First-principles data

ZrIr2Co in P4/mmm, -3.6% biaxial strain in the (100) plane, other dimensions held by DFT (PBEsol) => calculated energy band gap 0.00 eV
CdNi₅ in P6̄2m by DFT (PBEsol) => calculated energy band gap 0.00 eV